Computed values

Task: estimate the DFT-r2SCAN result for C15b Laves phase SnCu$_{4}$Mg.
Answer: crystal density 7.73 g/cc, decomposition energy ΔE$_{d}$ (compound minus competing phases) -23 meV/atom, E$_{coh}$ 3.54 eV per atom and D(E$_{F}$) 0.14 per eV per atom

Task: estimate the DFT-r2SCAN result for PtSiS [Pbca].
Answer: crystal density 8.53 g/cc, decomposition energy ΔE$_{d}$ (compound minus competing phases) 28 meV/atom and E$_{coh}$ 5.24 eV per atom

Task: estimate the DFT-r2SCAN result for MgLiSi [F$\bar{4}$3m].
Answer: lowest principal value of ρ$_{e}$-ph at room temperature from the r2SCAN functional 17.65 micro-ohm cm, ρ$_{max}$/ρ$_{min}$ over crystal directions in r2SCAN 1, r2SCAN electron-phonon resistivity at 77 K in the Ziman approximation 2.26 micro-ohm cm, r2SCAN relative temperature coefficient of the electron-phonon resistivity, d(ln ρ)/dT, at room temperature 0.384 % per K, Drude relaxation time at room temperature (r2SCAN) 9.8 fs and unscreened plasma frequency ω$_{p}$ from the r²SCAN functional 5.32 eV

Task: estimate the DFT-HSE06 result for ScTeBr [P2$_{1}$/m].
Answer: theoretical band gap 1.51 eV

Q: What does DFT-r2SCAN give for ordered Ba$_{1.5}$Sr$_{0.5}$Ir [P$\bar{3}$m1]?
A: The magnetization M is 0.00 μ_B/atom.

Q: What does DFT-PBEsol give for SnTi$_{2}$As [P$\bar{6}$m2]?
A: The V/N is 18.2 Å³ per atom.

Task: estimate the r2SCAN+rVV10 result for NbO2F [Cc] (remark: without LO-TO splitting).
Answer: highest-frequency Γ mode without LO–TO splitting 971 cm-1

Q: What does rev-vdW-DF2 give for PtTl$_{2}$Br$_{4}$ [Cmmm]?
A: The crystal density is 6.62 g/cc and the decomposition energy ΔE$_{d}$ (compound minus competing phases) is 110 meV/atom.

Task: estimate the DFT-PBEsol result for ThCo2H6 [P6/mmm, hexagonal].
Answer: crystal density 8.59 g/cc and D(E$_{F}$) 0.28 per eV per atom

Q: What does phonons alone in r2SCAN, at 300 K give for CdBa$_{2}$ [I4/mmm]?
A: The electronic mean free path ℓ at room temperature calculated with r²SCAN is 5.6 nm.

Q: What does a learned potential, on a structure that the potential relaxed and DFT didn't give for Cu$_{3}$Li$_{5}$Sb [P$\bar{3}$]?
A: The equilibrium volume V$_{0}$ from ML force field relaxation only (no DFT relaxation) is 15.18 Å³ per atom, the formation energy from a machine-learning potential on its own relaxed structure without DFT relaxation is -0.233 eV per atom and the MLIP energy above competing phases (MLIP-relaxed structure, no DFT relaxation) is 99 meV/atom.

Task: estimate the DFT-HSE06 result for syngenite (K$_{2}$Ca(SO$_{4}$)$_{2}$·H$_{2}$O).
Answer: theoretical band gap 7.45 eV

Q: What does r2SCAN+rVV10 give for LuBaLiO$_{3}$ [Cmcm]?
A: The theoretical smallest direct band-gap energy E$_{g}$,dir is 3.35 eV.

Q: What does DFT-HSE06 give for TlPb2BiO4 [P4mm]?
A: The V/N is 21.9 Å³ per atom.

Q: What does r2SCAN+rVV10 give for BeK$_{2}$F$_{4}$ [Pnma]?
A: The lowest optical phonon frequency at Γ is 60 cm-1 and the maximum phonon frequency ω$_{max}$ at Γ (with NAC) is 911 cm-1.

Task: estimate the r2SCAN, of the electrons alone, at long wavelengths result for PbBr2Cl2 [C2/m].
Answer: birefringence magnitude 0.569 and optical index n 2.131